C16 CuAl$_{2}$; r2SCAN; average linear CTE at 100 K: 7.9 ppm/K; average linear CTE at 200 K: 13.1 ppm/K; average linear CTE at room temperature: 14.7 ppm/K; average linear CTE at 400 K: 15.3 ppm/K; average linear CTE at 500 K: 15.6 ppm/K; average linear CTE at 700 K: 15.9 ppm/K; vs measured: linear thermal expansion coefficient 16.1 10⁻⁶/K
Y$_{2}$O(CN$_{2}$)$_{2}$ (space group C2/c), at 600 K; r2SCAN; κ$_{L}$: 2.4 W/m-K; isotopically pure κ$_{ph}$: 2.4 W/m-K; phonon thermal conductivity for a grain size of 100 nm: 2.1 W/m-K; lattice thermal diffusivity: 0.82 mm²/s; C$_{V}$: 2.95 MJ/(m³ K); heat-capacity-weighted anharmonic linewidth (% of frequency): 4.5
half-Heusler ScNiSb; r2SCAN (remark: signs depend on the cell's orientation); electro-optical coefficient r41: 1.35 pm/V
Bi$_{4}$GeS$_{7}$ (space group Cm), electrons as charge carriers; r2SCAN with spin–orbit coupling (remark: The undoped crystal's own electrons and holes change the coefficient by 10 μV/K or more up to 10¹⁹ per cm³ at 600 K and up to 10¹⁹ at 900 K, and the second set's often at heavier doping and lower temperature too. Those values hang on the gap, and on giving electrons and holes the same relaxation time. r2SCAN usually makes a gap too narrow. HSE06 gives these bands a gap of 0.56 eV); thermoelectric power (TEP) at 600 K with doping of 1e+18 per cubic centimetre: -204 μV/K; thermoelectric power (TEP) at 600 K with doping of 1e+19 per cubic centimetre: -228 μV/K; thermoelectric power (TEP) at 600 K with doping of 1e+20 per cubic centimetre: -90 μV/K
BaYAuTe2Se (space group Cmcm), holes; r2SCAN with spin–orbit coupling (remark: The undoped crystal's own electrons and holes change the coefficient by 10 μV/K or more up to 10¹⁸ per cm³ at 900 K, and the second set's often at heavier doping and lower temperature too. Those values hang on the gap, and on giving electrons and holes the same relaxation time. r2SCAN usually makes a gap too narrow. HSE06 gives these bands a gap of 1.18 eV); maximum S²σ/τ at room temperature for abs(S) ≥ 100 μV/K: 2.6 ×10¹⁰ W/(m K² s); maximum S²σ/τ at 600 K for abs(S) ≥ 100 μV/K: 9.0 ×10¹⁰ W/(m K² s)
ikunolite (Bi$_{4}$S$_{3}$) (space group R-3m); r2SCAN+rVV10 (remark: without LO-TO splitting); ω$_{max}$(Γ): 242 cm^-1
BiGaSe$_{3}$ (space group Ama2); r2SCAN and r2SCAN+rVV10; high-frequency dielectric constant: 8.37; ionic dielectric constant ε$_{ion}$: 8.30; index of refraction: 2.89; refractive index anisotropy (Δn): 0.495; electronic zero-frequency reflectivity R(0): 0.237; optical polarizability: 24.5 Å³ per formula unit
ordered Sr$_{0.5}$Ca$_{0.5}$O$_{2}$ (space group C2), electrons as charge carriers; r2SCAN with spin–orbit coupling; thermoelectric power (TEP) at 600 K with doping of 1e+18 per cubic centimetre: -706 μV/K; thermoelectric power (TEP) at 600 K with doping of 1e+19 per cubic centimetre: -508 μV/K; thermoelectric power (TEP) at 600 K with doping of 1e+20 per cubic centimetre: -311 μV/K; thermoelectric power (TEP) at 600 K with doping of 1e+21 per cubic centimetre: -129 μV/K